Simulation summary

formula, symmetry, system, theory, remark, result, experiment
ordered Mg0.5Hg0.25Zn0.25O, P4mm, -, DFT-PBEsol, -, density 6.983 g/cm³; mean distance to the nearest neighbour 2.057 Å; lattice constant a 2.984 Å; lattice constant c 10.11 Å; mean distance from the Hg site to its 6 nearest neighbours 2.420 Å, -
AlBi2O6Sc, P4/mmm, -, SCAN, doubtful, hole mass (harmonic mean over directions) 1.448 m_e, -
V2MnSi, Fm-3m, -, MACE-MPA-0 (machine-learned potential), -, formation energy -0.3 eV/atom, -
cubic STO, Pm-3m, -, PBE+rVV10L+U, -, computed band gap 2.3 eV, band gap = 3.2 eV (bulk)
CoNi2, Fm-3m, -, DFT-PBEsol, "doubtful: the average over energy may be far from the value at the Fermi level itself, and can even change the other way", density of states within about 0.2 eV of the Fermi level 1.778 states/eV per atom, -
BiInNi4, P-6m2, -, DFT (LDA), -, density of states within about 0.2 eV of the Fermi level 0.755 states/eV per atom, -
silver gallium telluride, Ama2, -, DFT-PBEsol, -, density of states within about 0.4 eV of the Fermi level 0.164 states/eV per atom, -
AsCu6SbSe8, Amm2, -0.75% biaxial strain parallel to (001), DFT (r2SCAN), -, volume 22 Å³/atom, -